DFT results

When an isolated pair of neutral Cr and Mo atoms (lowest electronic state found, head-on collision, by centre-of-mass energy) is calculated with scalar-relativistic Hartree-Fock (remark: not checked against measurements), the r_min(E = 3 eV) is 1.944 Å, the r_min(E = 10 eV) is 1.551 Å, the r_min(E = 30 eV) is 1.262 Å, the r_min(E = 100 eV) is 1.004 Å, the r_min(E = 300 eV) is 0.798 Å and the r_min(E = 1000 eV) is 0.590 Å.
When a free pair of neutral chlorine and germanium atoms (lowest electronic state found, head-on collision, by centre-of-mass energy) is calculated with scalar-relativistic r²SCAN (remark: not checked against measurements), the r_min(E = 1000 eV) is 0.511 Å and the r_min(E = 3000 eV) is 0.3383 Å.
We ran scalar-relativistic LDA on a free pair of neutral iron and gold atoms (lowest electronic state found, head-on collision, by centre-of-mass energy) (remark: not checked against measurements) and found that its r_min(E = 1 eV) is 1.778 Å, its r_min(E = 3 eV) is 1.704 Å, its r_min(E = 10 eV) is 1.551 Å, its r_min(E = 30 eV) is 1.344 Å, its r_min(E = 100 eV) is 1.090 Å and its r_min(E = 300 eV) is 0.866 Å.
We ran scalar-relativistic Hartree-Fock on a free pair of neutral chlorine and molybdenum atoms (lowest electronic state found, head-on collision, by centre-of-mass energy) (remark: not checked against measurements) and found that its r_min(E = 1 eV) is 1.849 Å, its r_min(E = 3 eV) is 1.762 Å, its r_min(E = 10 eV) is 1.578 Å, its r_min(E = 30 eV) is 1.334 Å, its r_min(E = 100 eV) is 1.046 Å and its r_min(E = 300 eV) is 0.799 Å.
When a free pair of neutral technetium and bismuth atoms (lowest electronic state found, head-on collision, by centre-of-mass energy) is calculated with scalar-relativistic ωB97M-V (remark: not checked against measurements; lacks spin-orbit coupling, which matters here), the r_min(E = 1 eV) is 2.078 Å, the r_min(E = 3 eV) is 1.977 Å, the r_min(E = 10 eV) is 1.796 Å, the r_min(E = 30 eV) is 1.566 Å and the r_min(E = 100 eV) is 1.272 Å.
When an isolated pair of neutral Ca and Ge atoms (lowest electronic state found, head-on collision, by centre-of-mass energy) is calculated with scalar-relativistic LDA (remark: not checked against measurements), the r_min(E = 1 eV) is 1.966 Å, the r_min(E = 3 eV) is 1.793 Å, the r_min(E = 10 eV) is 1.539 Å, the r_min(E = 30 eV) is 1.286 Å, the r_min(E = 100 eV) is 1.006 Å and the r_min(E = 300 eV) is 0.748 Å.
We ran scalar-relativistic CCSD(T) on an isolated pair of neutral As and Y atoms (lowest electronic state found, head-on collision, by centre-of-mass energy) (remark: not checked against measurements; less sure, as one determinant describes the pair poorly) and found that its r_min(E = 30 eV) is 1.410 Å.
When an isolated pair of neutral Ca and Zn atoms (lowest electronic state found, head-on collision, by centre-of-mass energy) is calculated with scalar-relativistic Hartree-Fock (remark: not checked against measurements), the r_min(E = 1 eV) is 2.720 Å, the r_min(E = 3 eV) is 2.177 Å, the r_min(E = 10 eV) is 1.678 Å, the r_min(E = 30 eV) is 1.299 Å, the r_min(E = 100 eV) is 0.976 Å and the r_min(E = 300 eV) is 0.723 Å.
We ran scalar-relativistic r²SCAN on an isolated pair of neutral Ni and Tc atoms (lowest electronic state found, head-on collision, by centre-of-mass energy) (remark: not checked against measurements) and found that its r_min(E = 1000 eV) is 0.603 Å and its r_min(E = 3000 eV) is 0.4267 Å.
When a free pair of neutral bromine and palladium atoms (lowest electronic state found, head-on collision, by centre-of-mass energy) is calculated with scalar-relativistic PBE0 (remark: not checked against measurements), the r_min(E = 1 eV) is 1.828 Å, the r_min(E = 3 eV) is 1.744 Å, the r_min(E = 10 eV) is 1.580 Å, the r_min(E = 30 eV) is 1.373 Å, the r_min(E = 100 eV) is 1.122 Å and the r_min(E = 300 eV) is 0.896 Å.
When an isolated pair of neutral Cd and Pt atoms (lowest electronic state found, head-on collision, by centre-of-mass energy) is calculated with scalar-relativistic ωB97M-V (remark: not checked against measurements), the r_min(E = 300 eV) is 0.995 Å, the r_min(E = 1000 eV) is 0.748 Å and the r_min(E = 3000 eV) is 0.551 Å.
We ran scalar-relativistic CCSD(T) on a free pair of neutral ruthenium and indium atoms (lowest electronic state found, head-on collision, by centre-of-mass energy) (remark: not checked against measurements; less sure, as one determinant describes the pair poorly) and found that its r_min(E = 10 eV) is 1.712 Å and its r_min(E = 30 eV) is 1.484 Å.
We ran scalar-relativistic CCSD(T) on a free pair of neutral tin and cesium atoms (lowest electronic state found, head-on collision, by centre-of-mass energy) (remark: not checked against measurements) and found that its r_min(E = 1 eV) is 2.547 Å, its r_min(E = 3 eV) is 2.299 Å, its r_min(E = 10 eV) is 1.968 Å, its r_min(E = 30 eV) is 1.648 Å, its r_min(E = 100 eV) is 1.298 Å and its r_min(E = 300 eV) is 1.017 Å.
We ran scalar-relativistic LDA on a free pair of neutral sulfur and mercury atoms (lowest electronic state found, head-on collision, by centre-of-mass energy) (remark: not checked against measurements) and found that its r_min(E = 1000 eV) is 0.603 Å and its r_min(E = 3000 eV) is 0.4227 Å.
We ran scalar-relativistic CCSD(T) on a free pair of neutral fluorine and potassium atoms (lowest electronic state found, head-on collision, by centre-of-mass energy) (remark: not checked against measurements) and found that its r_min(E = 1 eV) is 1.488 Å, its r_min(E = 3 eV) is 1.422 Å, its r_min(E = 10 eV) is 1.259 Å, its r_min(E = 30 eV) is 1.014 Å, its r_min(E = 100 eV) is 0.767 Å and its r_min(E = 300 eV) is 0.575 Å.
We ran scalar-relativistic MP2 on a free pair of neutral cobalt and lead atoms (lowest electronic state found, head-on collision, by centre-of-mass energy) (remark: not checked against measurements; lacks spin-orbit coupling, which matters here; far from CCSD(T), as second order isn't enough) and found that its r_min(E = 10 eV) is 1.579 Å.
We ran scalar-relativistic MP2 on a free pair of neutral phosphorus and chromium atoms (lowest electronic state found, head-on collision, by centre-of-mass energy) (remark: not checked against measurements) and found that its r_min(E = 3000 eV) is 0.2985 Å.
When a free pair of neutral lithium and cobalt atoms (lowest electronic state found, head-on collision, by centre-of-mass energy) is calculated with scalar-relativistic MP2 (remark: not checked against measurements), the r_min(E = 1 eV) is 1.507 Å, the r_min(E = 3 eV) is 1.316 Å, the r_min(E = 10 eV) is 1.050 Å, the r_min(E = 30 eV) is 0.821 Å, the r_min(E = 100 eV) is 0.603 Å and the r_min(E = 300 eV) is 0.4151 Å.
We ran scalar-relativistic PBE0 on a free pair of neutral gallium and gold atoms (lowest electronic state found, head-on collision, by centre-of-mass energy) (remark: not checked against measurements) and found that its r_min(E = 1 eV) is 1.826 Å, its r_min(E = 3 eV) is 1.750 Å, its r_min(E = 10 eV) is 1.597 Å, its r_min(E = 30 eV) is 1.397 Å, its r_min(E = 100 eV) is 1.147 Å and its r_min(E = 300 eV) is 0.908 Å.
We ran scalar-relativistic LDA on an isolated pair of neutral Ca and Te atoms (lowest electronic state found, head-on collision, by centre-of-mass energy) (remark: not checked against measurements) and found that its r_min(E = 1 eV) is 1.981 Å, its r_min(E = 3 eV) is 1.898 Å, its r_min(E = 10 eV) is 1.712 Å, its r_min(E = 30 eV) is 1.452 Å, its r_min(E = 100 eV) is 1.145 Å and its r_min(E = 300 eV) is 0.859 Å.
We ran scalar-relativistic r²SCAN on a free pair of neutral neon and zinc atoms (lowest electronic state found, head-on collision, by centre-of-mass energy) (remark: not checked against measurements) and found that its r_min(E = 1000 eV) is 0.4179 Å and its r_min(E = 3000 eV) is 0.2741 Å.
We ran scalar-relativistic PBE0 on a free pair of neutral antimony and gold atoms (lowest electronic state found, head-on collision, by centre-of-mass energy) (remark: not checked against measurements) and found that its r_min(E = 1000 eV) is 0.766 Å and its r_min(E = 3000 eV) is 0.564 Å.
We ran scalar-relativistic MP2 on a free pair of neutral scandium and titanium atoms (lowest electronic state found, head-on collision, by centre-of-mass energy) (remark: not checked against measurements) and found that its r_min(E = 30 eV) is 1.182 Å, its r_min(E = 100 eV) is 0.923 Å, its r_min(E = 300 eV) is 0.703 Å, its r_min(E = 1000 eV) is 0.486 Å and its r_min(E = 3000 eV) is 0.3247 Å.
We ran scalar-relativistic CCSD(T) on an isolated pair of neutral Ge and Mo atoms (lowest electronic state found, head-on collision, by centre-of-mass energy) (remark: not checked against measurements) and found that its r_min(E = 1 eV) is 1.857 Å, its r_min(E = 3 eV) is 1.761 Å, its r_min(E = 10 eV) is 1.584 Å, its r_min(E = 30 eV) is 1.368 Å, its r_min(E = 100 eV) is 1.094 Å and its r_min(E = 300 eV) is 0.846 Å.